Compound & Symmetry & System & Method & ΔEf [eV] \\
\hline
MgZn2O3 & P-3m1 & neutral Mg vacancy, 48-atom cell, from the pure elements & r²SCAN & 8.10 \\
orthorhombic intermetallic Hf5Ru6Sn & No. 71 & neutral hafnium-site vacancy (VHf) (site 3 of 3), 24-atom cell, from the pure elements & PET-OMAD-S (machine-learned potential) & 4.52 \\